{"compound": "Mg7Ga", "space_group": "P-6m2", "method": "r2SCAN", "calculated energy gap [eV]": 0.00}
{"compound": "NiS₂F₂", "space_group": "No. 2", "method": "HSE06", "calculated energy gap [eV]": 0.00}